Calculated properties

r2SCAN+rVV10 run on SrCaTe4 [P4/nbm] finished: bulk/shear modulus ratio = 1.64, speed of longitudinal sound waves = 3.62 km s⁻¹, shear wave velocity = 2.10 km s⁻¹, average speed of sound = 2.33 km s⁻¹, Debye temperature = 217 K, κ_min = 0.43 W/mK